| Formula | Theory | Remark | E$_{ad}$, free-atom reference (negative for exothermic adsorption) [eV] |
|---|---|---|---|
| a single Mg adatom on bare cubic TaN(100), distorted | r2SCAN+rVV10 | this method missed its lab check on metal adatoms; the slab's magnetism may be an artefact; a soft, vacancy-free slab, unlike the real crystal | -1.334 |